First-principles data

Calculations on a (111) slab of BP (boron phosphide) in F-43m, #216 (18.3 Å slab, cut between atomic planes 1.96 Å apart, with B outermost on one side and P on the other, reconstructed in a cell of 3.21 × 5.55 Å, on the side cut with B outermost, for the outermost P atom) with DFT-r2SCAN (remark: may depend on the slab's thickness) yield a Bader charge of -0.61 e and a d_min(P-B) of 1.881 Å.

With DFT-r2SCAN, we obtain for a (100) slab of IrSi (iridium monosilicide) in Pnma, #62 (MnP-type structure, axes b < a < c, 16.6 Å slab, with a stepped cut in a cell of 6.50 × 7.06 Å at 63°, on one of the slab's two faces, for the Ir atom 0.65 Å below the outermost atom) a Bader charge of -1.08 e and a d_min(Ir-Si) of 2.297 Å.